First-principles data

## aqueous Si–N bond cleavage by HF and H₃O⁺ at a Si(NH₂)-NH corner site of the Si₄(NH)₆ cage model of silicon nitride (other corners H-terminated), 3 more waters included explicitly, 1 mol dm⁻³ etchant with its components already associated, proceeds directly with no adduct
ωB97M-V/C-PCM//B3LYP-D4 results
remark: this method missed its lab check
relative Gibbs energy of the pre-reactive complex (25 °C, separated reactants as zero): -37.8 kJ mol⁻¹
Gibbs energy at 25 °C of the activated complex (formation of Si–F, rupture of Si–N, 2 hydrogen transfers) taking the separated reactants as zero: -18.2 kJ mol⁻¹
free energy of the product complex with respect to the isolated reactants at 25 °C: -192.0 kJ mol⁻¹